DFT results

According to PBEsol ΔSCF on r2SCAN+rVV10 geometries, a surface Si atom (bonded to 3 Si, and to O of the adsorbate; 2.7 Å below the adsorbate-free surface's top heavy atom) beside reacted H2O2 (split into H2O (with no bond to the surface) and O (on Si)) on Si(111), with one CH3 on each top Si atom (coverage 0.87 per nm²) (remark: other products may be lower) has a Si 2p3/2 core-level binding energy (CLBE, from the surface's pre-adsorption vacuum level, aligned to one measured peak) of 103.68 eV and a XPS chemical shift of Si 2p3/2 from the substrate component of 0.48 eV.